formula  symmetry  functional  shear modulus [GPa]  Young's modulus [GPa]
MgInSbTe  Pmn21  r2SCAN+rVV10  17  44